Calculated properties

monoclinic La2HgTiO6 in P21/c, No. 14
functional: r²SCAN
incompressibility: 151 GPa

GdAg12Cd5InSn5Te12Se12 in C2
functional: r2SCAN+rVV10
elastic shear modulus: 12 GPa
elastic modulus (E): 33 GPa

LaSn2Se2I3 in Cmcm
functional: r²SCAN
average volume per atom: 35 Å^3/atom

triclinic Cs6TlPb5Br18 in P-1, No. 2, (111) facet
functional: r2SCAN+rVV10
remark: may be polar
surface energy: 0.3 J/m2

Cs2TiGeO5 in R3
functional: r²SCAN
average volume per atom: 23 Å^3/atom

Rb2CdSnTe4 in I-42m
functional: the study of doping limits (r2SCAN+rVV10, against HSE06's band edges)
n-type doping limit below the CBM: -0.32 eV

rhombohedral Li14Pt5B10C10 in R-3m, No. 166
functional: optB88-vdW
density ρ: 5.97 g/cm3
E_hull (compound itself excluded from the hull): 37 meV per atom
DOS at the Fermi level: 0.12 per eV per atom

Nd2Fe9Al8 in R-3m, (10-11) surface
functional: RPBE
RPBE-calculated nitrogen adsorption energy ΔE_N*: -1.05 eV